With transition-state theory on HSE06-D3(BJ)//r2SCAN+rVV10 with a ωB97M-V cluster correction, we obtain for the etch step (*O)2SiF2 + HCl(g) → (*O)SiClF2 + *OH (HCl breaking the Si-O back bond; once the site has reacted with 1 HF) on a-SiO2 surface at a coverage of 4.1 F nm⁻² (fourfold-coordinated Si, initially 1.56/1.57 Å from its F neighbors and 1.60/1.60 Å from its O neighbors, 1.60 Å bond dissociates, 1.45 nm² simulation cell) (remark: r2SCAN+rVV10 missed its lab check on barriers; one patch of a glass that a learned potential made; one site of one small amorphous model; the surface is metastable, as it has a lower form) a log10 of the rate of crossing the barrier in s⁻¹ (from the gas at 1 Torr, per free site, 25 °C) of -18.6, a log10 of the rate of crossing the barrier in s⁻¹ (from the gas at 1 Torr, per free site, 250 °C) of -9.7, a log10 of the rate of crossing the barrier in s⁻¹ (from the gas at 1 Torr, per free site, 600 °C) of -4.9, a log10 of the rate constant of crossing the barrier in s⁻¹ (from the adsorbed state, 25 °C) of -13.5, a log10 of the rate constant of crossing the barrier in s⁻¹ (from the adsorbed state, 250 °C) of -3.1 and a log10 of the rate constant of crossing the barrier in s⁻¹ (from the adsorbed state, 600 °C) of 2.4.
With transition-state theory on r2SCAN+rVV10, we obtain for the reaction GeCl4(g) → GeCl3* + Cl* (dissociative adsorption) at the two atoms of the upper terrace's last dimer (bare Si and bare Si) on otherwise H-covered Si(001)-2×1 with rebonded SB steps (4.73 nm² cell) (remark: this method missed its lab check on barriers) a log10 of the rate of crossing the barrier in s⁻¹ (from the gas at 1 Torr, per free site, 400 °C) of 2.3, a log10 of the rate of crossing the barrier in s⁻¹ (from the gas at 1 Torr, per free site, 600 °C) of 2.2, a log10 of the rate of crossing the barrier in s⁻¹ (from the gas at 1 Torr, per free site, 800 °C) of 2.2, a log10 of the rate of crossing the barrier in s⁻¹ (from the gas at 1 Torr, per free site, 1000 °C) of 2.2, a log10 of the rate constant of crossing the barrier in s⁻¹ (from the adsorbed state, 400 °C) of 10.8 and a log10 of the rate constant of crossing the barrier in s⁻¹ (from the adsorbed state, 600 °C) of 11.1.
With transition-state theory on rev-vdW-DF2//r2SCAN+rVV10, we obtain for the etch step (*Ge)(*GeH)2GeH + N2O(g) → (*GeH)2GeH-O-*Ge + N2(g) (N2O inserting O into the Ge-Ge back bond) on Ge(110) with a single hydrogen atom chemisorbed on each first-layer germanium atom (simulation cell of 1.36 nm²) (remark: r2SCAN+rVV10 missed its lab check on barriers) a log10 of the rate of crossing the barrier in s⁻¹ (from the gas at 1 Torr, per free site, 25 °C) of -29.2, a log10 of the rate of crossing the barrier in s⁻¹ (from the gas at 1 Torr, per free site, 250 °C) of -15.1, a log10 of the rate of crossing the barrier in s⁻¹ (from the gas at 1 Torr, per free site, 600 °C) of -7.4 and a log10 of the rate constant of crossing the barrier in s⁻¹ (from the adsorbed state, 25 °C) of -21.9.
Calculations on the etch step (*N)SnF3 + HCl(g) → *NH + SnClF3(g) (HCl breaking the last Sn-N back bond; once the site has reacted with 2 HF; Sn in place of the reacting Si atom; the site also has a dative bond to *NH; the site also has a dative bond to *NH2) on β-Si3N4(0001) slab capped with 6.0 NH2/nm² and 6.0 NH/nm² (simulation cell of 1.50 nm²) with transition-state theory on HSE06-D3(BJ)//r2SCAN+rVV10 with a ωB97M-V cluster correction (remark: r2SCAN+rVV10 missed its lab check on barriers; a higher saddle may lie on the way; the products lie above the transition state; the saddle covers only a later part of the step) yield a log10 of the rate of crossing the barrier in s⁻¹ (from the gas at 1 Torr, per free site, 250 °C) of -2.6 and a log10 of the rate of crossing the barrier in s⁻¹ (from the gas at 1 Torr, per free site, 600 °C) of -0.7.